Simulation summary

At the r2SCAN level, the (10-11) surface of Ti2CuZn3 [P63/mmc] shows a surface energy σ of 1.86 J/m².